Simulation summary

crystal; symmetry; functional; incompressibility [GPa]
Zn3MoN4; Pmn21; r2SCAN; 160